1. Cl-covered Ge(001)-2×1, neutral Sb atom on Ge's site, 1.28 nm² cell: RPBE//r²SCAN+rVV10 (remark: r2SCAN+rVV10 missed its lab check) segregation energy to the first (top) atomic layer from the 9th (negative = energetically favored) 0.16 eV, E_seg(9→2), negative = favourable -0.19 eV, energy of the atom in the third layer between the dimer rows relative to the ninth layer -0.05 eV, segregation energy from the ninth to the third atomic layer (under a dimer row), negative if favourable -0.21 eV, fourth-layer segregation energy between the dimer rows, referenced to the ninth layer, negative if favourable -0.13 eV, segregation energy from layer 9 to layer 4 (beneath a dimer row), negative if favorable -0.11 eV
2. clean Si(001)-2x1 with its in-plane lattice constant changed by −1.5%, neutral Ge atom on Si's site, 2.29 nm² cell: rev-vdW-DF2//r²SCAN+rVV10 (remark: r2SCAN+rVV10 missed its lab check) segregation energy to the first (top) atomic layer from the 9th (negative = energetically favored) -0.43 eV, E_seg(9→2), negative = favourable -0.05 eV, energy of the atom in the third layer between the dimer rows relative to the ninth layer -0.05 eV, segregation energy from the ninth to the third atomic layer (under a dimer row), negative if favourable 0.01 eV, fourth-layer segregation energy between the dimer rows, referenced to the ninth layer, negative if favourable -0.05 eV, segregation energy from layer 9 to layer 4 (beneath a dimer row), negative if favorable 0.02 eV
3. biaxially strained H-covered Si(001)-(2×1), ε = +3.0%, neutral Ga atom on Si's site, 2.51 nm² cell: HSE06-D3(BJ)//r²SCAN+rVV10 (remark: r2SCAN+rVV10 missed its lab check; its electronic state is in doubt) segregation energy to the first (top) atomic layer from the 9th (negative = energetically favored) 0.38 eV, E_seg(9→2), negative = favourable 0.12 eV, energy of the atom in the third layer between the dimer rows relative to the ninth layer -0.13 eV, segregation energy from the ninth to the third atomic layer (under a dimer row), negative if favourable 0.25 eV, fourth-layer segregation energy between the dimer rows, referenced to the ninth layer, negative if favourable -0.06 eV, segregation energy from layer 9 to layer 4 (beneath a dimer row), negative if favorable 0.13 eV
4. 2×1 reconstruction of the clean Ge(001) surface, neutral In atom on Ge's site, 1.28 nm² cell: RPBE//r²SCAN+rVV10 (remark: r2SCAN+rVV10 missed its lab check) segregation energy to the first (top) atomic layer from the 9th (negative = energetically favored) -0.96 eV, E_seg(9→2), negative = favourable -0.34 eV, energy of the atom in the third layer between the dimer rows relative to the ninth layer -0.37 eV, fourth-layer segregation energy between the dimer rows, referenced to the ninth layer, negative if favourable -0.20 eV, segregation energy from layer 9 to layer 4 (beneath a dimer row), negative if favorable -0.06 eV, energy of the atom in the sixth layer relative to the ninth layer -0.05 eV
5. Cl-covered Si(001)-2×1, neutral P atom on Si's site, 2.36 nm² cell: rev-vdW-DF2//r²SCAN+rVV10 (remark: r2SCAN+rVV10 missed its lab check) segregation energy to the first (top) atomic layer from the 9th (negative = energetically favored) 0.80 eV, E_seg(9→2), negative = favourable -0.06 eV, energy of the atom in the third layer between the dimer rows relative to the ninth layer 0.20 eV, segregation energy from the ninth to the third atomic layer (under a dimer row), negative if favourable -0.11 eV, fourth-layer segregation energy between the dimer rows, referenced to the ninth layer, negative if favourable 0.11 eV, segregation energy from layer 9 to layer 4 (beneath a dimer row), negative if favorable -0.10 eV
6. Cl-covered Si(001)-2×1, neutral Pb atom on Si's site, 2.36 nm² cell: HSE06-D3(BJ)//r²SCAN+rVV10 (remark: r2SCAN+rVV10 missed its lab check) segregation energy to the first (top) atomic layer from the 9th (negative = energetically favored) 0.05 eV, E_seg(9→2), negative = favourable -0.16 eV, energy of the atom in the third layer between the dimer rows relative to the ninth layer -0.25 eV, segregation energy from the ninth to the third atomic layer (under a dimer row), negative if favourable 0.07 eV, fourth-layer segregation energy between the dimer rows, referenced to the ninth layer, negative if favourable -0.23 eV, segregation energy from layer 9 to layer 4 (beneath a dimer row), negative if favorable 0.17 eV
7. H-covered 3C-SiC(001)-2×1, neutral P atom on Si's site, 1.52 nm² cell: r²SCAN+rVV10 (remark: this method missed its lab check; a carrier lies partly on the slab's underside) segregation energy to the first (top) atomic layer from the 9th (negative = energetically favored) -0.37 eV, energy of the atom in the third layer between the dimer rows relative to the ninth layer 0.12 eV, segregation energy from the ninth to the third atomic layer (under a dimer row), negative if favourable 0.08 eV, segregation energy from the ninth atomic layer to the top atomic layer, with that site's H gone to the gas as ½ H2 (negative if favourable) -1.31 eV
8. H-covered diamond(001)-2×1, neutral P atom on C's site, 1.01 nm² cell: r²SCAN+rVV10 (remark: this method missed its lab check; a carrier lies partly on the slab's underside; includes a rearrangement of the surface; its electronic state is in doubt) segregation energy to the first (top) atomic layer from the 9th (negative = energetically favored) -3.40 eV, segregation energy from the ninth atomic layer to the top atomic layer, with that site's H gone to the gas as ½ H2 (negative if favourable) -5.02 eV
9. strained H:Si(001)-2×1 (ε∥ = +1.5%), neutral Sn atom on Si's site, 2.44 nm² cell: rev-vdW-DF2//r²SCAN+rVV10 (remark: r2SCAN+rVV10 missed its lab check) segregation energy from the ninth atomic layer to the top atomic layer (negative if favourable) -0.10 eV, segregation energy from the ninth atomic layer to the second atomic layer (negative if favourable) -0.19 eV, segregation energy from the ninth atomic layer to the third atomic layer (between the dimer rows) (negative if favourable) -0.28 eV, segregation energy from the ninth atomic layer to the third atomic layer (under a dimer row) (negative if favourable) 0.10 eV, segregation energy from the ninth atomic layer to the fourth atomic layer (between the dimer rows) (negative if favourable) -0.20 eV, segregation energy from the ninth atomic layer to the fourth atomic layer (under a dimer row) (negative if favourable) 0.16 eV
10. strained H:Si(001)-2×1 (ε∥ = −1.5%), neutral Sb atom on Si's site, 2.29 nm² cell: RPBE//r²SCAN+rVV10 (remark: r2SCAN+rVV10 missed its lab check; a state is metallic, and so sensitive to the k-mesh) segregation energy from the ninth atomic layer to the top atomic layer (negative if favourable) 0.30 eV, segregation energy from the ninth atomic layer to the second atomic layer (negative if favourable) -0.01 eV, segregation energy from the ninth atomic layer to the third atomic layer (between the dimer rows) (negative if favourable) -0.03 eV, segregation energy from the ninth atomic layer to the third atomic layer (under a dimer row) (negative if favourable) 0.08 eV, segregation energy from the ninth atomic layer to the fourth atomic layer (between the dimer rows) (negative if favourable) -0.08 eV, segregation energy from the ninth atomic layer to the fourth atomic layer (under a dimer row) (negative if favourable) 0.12 eV
11. 2×1 reconstruction of the clean Si(001) surface, neutral C atom on Si's site, 2.36 nm² cell: HSE06-D3(BJ)//r²SCAN+rVV10 (remark: r2SCAN+rVV10 missed its lab check) segregation energy to the first (top) atomic layer from the 9th (negative = energetically favored) -0.78 eV, E_seg(9→2), negative = favourable -0.12 eV, energy of the atom in the third layer between the dimer rows relative to the ninth layer 0.44 eV, segregation energy from the ninth to the third atomic layer (under a dimer row), negative if favourable -0.61 eV, fourth-layer segregation energy between the dimer rows, referenced to the ninth layer, negative if favourable 0.33 eV, segregation energy from layer 9 to layer 4 (beneath a dimer row), negative if favorable -0.68 eV